## AcMg2InSe5 [Cmc21]
r2SCAN+rVV10 results
ρ_calc: 5.91 g/cm³
cohesive energy: 4.11 eV/atom